- InGaSSe (space group P3m1): GLLB-SC me* 0.15 m₀
- Zn3InScO6 (space group R3m), on the lattice of Zn3InGaO6: DFT (LDA) me* 0.26 m₀
- Ba3SrTa2O9 (barium strontium tantalum oxide) (space group P6_3/mmc, hexagonal): DFT-r2SCAN (remark: doubtful) me* 1.41 m₀
- HfSiO4 (space group Cmmm, orthorhombic): DFT-PBEsol me* 0.52 m₀
- PtZrTiS6 (platinum zirconium titanium sulfide), isolated sheet, biaxial strain ε∥ = +3%: DFT-PBE me* 1.08 m₀
- ordered Ga0.75Al0.25P0.25As0.75 (space group Cm, monoclinic), (010)-plane biaxial strain: +2.4%, cell clamped out of plane: PBEsol+D3 me* 0.05 m₀
- ordered Zr0.5Ti0.5O2 (space group P-42_1m, tetragonal): DFT-PBE (remark: doubtful) me* 3.42 m₀
- Li4GeCO6 (space group C2, monoclinic): DFT-r2SCAN me* 1.30 m₀
- gamma-WO3, biaxial ε∥ = -0.8%, (001) plane: DFT-PBE me* 0.46 m₀ [expt.: unstrained WO3 (P21/c): electron mass 0.9 m_e (298 K, approximate value)]
- ScInN2 (space group Pmn21), +2.4% uniaxial strain along [001]: DFT (LDA) me* 0.36 m₀
- corundum-type In2O3, biaxial ε∥ = +1.2%, (0001) plane: LAK me* 0.19 m₀ [expt.: unstrained In2O3 (Ia-3): electron mass 0.3 m_e (crystalline)]
- SiO2 (space group P6222): TPSS me* 0.52 m₀ [expt.: SiO2 (amorphous): electron mass 0.5 m_e (film, tunnelling effective mass, thermally grown thin oxide, Fowler-Nordheim tunnelling)]
- Pb2InNbO6 (lead indium niobium oxide) (space group Amm2, orthorhombic), biaxial ε∥ = +2%, (100) plane: DFT-PBE me* 0.77 m₀
- YSc2InN4 (yttrium scandium indium nitride) (space group Pmm2, orthorhombic), biaxial ε∥ = -2%, (001) plane: rSCAN me* 0.30 m₀
- Ti2SnO6 (titanium tin oxide) (space group C2, monoclinic), (001)-plane biaxial strain: +2%, cell clamped out of plane: DFT-PBEsol (remark: doubtful) me* 1.59 m₀
- Y5InN6 (yttrium indium nitride) (space group P2/m, monoclinic): DFT-r2SCAN me* 0.28 m₀